Calculated properties

formula  symmetry  system  functional  remark  result
Pt2AuAl  P4/mmm  -  PBEsol  doubtful  average v_F 10.06 10⁵ m/s
delafossite CuInO2  R-3m  +3% shear strain between [1-100] and [11-20]  PET-OMat-S (machine-learned potential)  -  E_strained − E_unstrained 1.983 meV per atom; tangential stress 1.511 GPa
tetragonal ZrTiNbSb  I4/mmm  -  WC  doubtful: it includes the strain energy of another functional's geometry  heat of formation -0.4 eV per atom
Al2GeS  I-42d  -  PBEsol  -  volume per atom 22 Å³/atom
trigonal BaRhO6Br  P312  on the lattice of BaRhO6I  LAK  -  calculated minimum direct energy gap 1.064 eV
tetragonal Pb2CdSnS4  P4mm  +1% biaxial strain in the (001) plane  PET-OMat-S (machine-learned potential)  -  volume per atom 26 Å³/atom
C7H5Br2NO2  P-1  -1.5% uniaxial strain along [001]  r²SCAN+D3(BJ)  -  calculated energy gap 2.9 eV
orthorhombic Pd4InSn2Sb  Pmm2  -  HSE06  -  calculated energy gap 0.0 eV
YPd2Al3  P6/mmm  -  MN12-L  -  electronic DOS in a window of about ±0.2 eV centered on the Fermi energy 0.416 states/eV per atom
monoclinic ZrNbSnS6  Cm  -  HSE06+D3(BJ)  doubtful: it includes the strain energy of another functional's geometry  heat of formation -1.1 eV per atom
Nb2MoTe6  C2/m  +1% biaxial strain in the (100) plane  rev-vdW-DF2  -  E_strained − E_unstrained 1.100 meV per atom; half-trace of the in-plane stress tensor (compression negative) 0.768 GPa
tetragonal Sm2CrMoO8  I-4m2  +1.5% uniaxial strain along [001]  r2SCAN  -  electronic DOS in a window of about ±0.4 eV centered on the Fermi energy 0.643 states/eV per atom; near-E_F spin polarization 96.86 %; maximum spin magnetic moment on a single atom 5.099 Bohr magnetons
tetragonal SnGe3Pb6  I-4m2  +1.5% biaxial strain in the (001) plane  PBEsol  -  electronic DOS in a window of about ±0.2 eV centered on the Fermi energy 0.232 states/eV per atom; E_strained − E_unstrained 2.077 meV per atom; half-trace of the in-plane stress tensor (compression negative) 0.586 GPa
tetragonal MnFeCo6Ga4  I4/mmm  -  BEEF-vdW  -  calculated energy gap 0.0 eV
triclinic C10H12Br2CuN4O2  P-1  at 4 GPa  HSE06+D3(BJ)  -  net magnetic moment μ 0.0 μ_B/atom
SbN2F5  Immm  -  rev-vdW-DF2  -  average electron effective mass 1.36 m0